Computed values

crystal, method, net magnetization [μB/atom]
3R-molybdenum ditelluride, r2SCAN+rVV10, 0.0